hexagonal VSi2 (space group No. 180), boron trapped by the vanadium vacancy, B adjacent to 4 Si and 3 V by r2SCAN => Bader charge on B -2.42 e, V_Bader(B) 13.8 Å³
cubic AlMo3 (space group No. 223), boron trapped by the molybdenum vacancy, B coordination: 11 Mo + 1 Al, one Al atom shifted from Al site to Mo site by r2SCAN => Bader charge on B -0.88 e, V_Bader(B) 12.2 Å³
cubic ZrN (space group No. 225), B interstitial, minimum-energy B_N kick-out configuration, B adjacent to 1 N, N host atoms displaced from lattice sites by r2SCAN => Bader charge on B -0.78 e, V_Bader(B) 11.0 Å³
Nb (space group Im-3m), B trapped at a vacancy, B next to 11 Nb by r2SCAN => Bader charge on B -1.24 e, V_Bader(B) 15.4 Å³
bare (11-20) face of 4H-SiC, B atom (in BCl2; bonded to 2 Cl, and to C of the surface) of reacted BCl3 (split into BCl2 (on C and Si) and Cl (on Si)), 0.93 nm⁻² coverage by r2SCAN on r2SCAN+rVV10 geometries (remark: other products may be lower) => Bader effective charge of boron in the ground state 1.97 e
hydroxylated w-ZnO(0001) with a bridging OH coverage of 5.6 nm⁻², B atom (in B2H6; bonded to 3 H, and to O of the surface) of reacted B2H6 (rearranged), 0.92 nm⁻² coverage by r2SCAN on r2SCAN+rVV10 geometries (remark: the slab has an unscreened polarization field; other products may be lower) => Bader effective charge of boron in the ground state 1.98 e, Bader charge of B with the core hole (hole charge included) 0.65 e, Bader electrons gained by the adsorbate upon core-hole creation (overestimates the charge transfer) 0.53
added boron atom in amorphous Al60Ti40, in one cell, at the most stable site, with nearby atoms Al 2.18, Al 2.23, Ti 2.34, Ti 2.38, Ti 2.41, Al 2.42, Ti 2.42, Al 2.44 Å away by r2SCAN (remark: a most stable site has a host atom moved to another place, and a lower one may have been missed; a learned potential made the glass) => Bader charge on B -2.94 e, approximate V̄_B per atom -6.5 Å³, Δμ_cell from adding B -1.15 μ_B, largest shift in a host atom's position (one aluminum atom) 1.65 Å
added boron atom in amorphous TiN, in one cell, at the most stable site, with nearby atoms N 1.49, Ti 2.14, Ti 2.23, Ti 2.33, Ti 2.38, Ti 2.56, Ti 2.73 Å away by r2SCAN (remark: a most stable site has a host atom moved to another place, and a lower one may have been missed; a learned potential made the glass) => Bader charge on B -0.39 e, approximate V̄_B per atom 1.4 Å³, largest shift in a host atom's position (one nitrogen atom) 2.35 Å
w-AlN, Hf on the Al site complexed with B on the Al site, charge +1, atom: B with 4 N at 1.63 to 1.69 Å, part of the defect by r2SCAN => ground-state partial charge on boron from Bader analysis 2.14 e
h-BN, Mg on the B site complexed with a B-on-N antisite defect, at the experimental lattice parameters, charge state +3 by r2SCAN => Q_B (Bader, single atom at r = 1.3 Å from the defect centre) 2.19 e, Q_N (Bader, single atom at r = 1.6 Å from the defect centre) -2.28 e, Q_N (Bader, single atom at r = 1.7 Å from the defect centre) -2.28 e, B Bader charge (mean of 2 atoms, 2.3 Å from defect centre) 1.46 e, B Bader charge (mean of 2 atoms, 2.5 Å from defect centre) 2.22 e, N Bader charge (mean of 3 atoms, 2.7 Å from defect centre) -2.22 e
Ta4N5 (space group I4/m), interstitial B, most stable site, B next to 3 N by r2SCAN => Bader charge on B 2.15 e, V_Bader(B) 2.2 Å³
hexagonal Pd2Si (space group No. 189), boron trapped by the silicon vacancy, lowest in energy of the symmetry-distinct Si sites, B–Pd coordination number 9 by r2SCAN => Bader charge on B 0.04 e, V_Bader(B) 7.9 Å³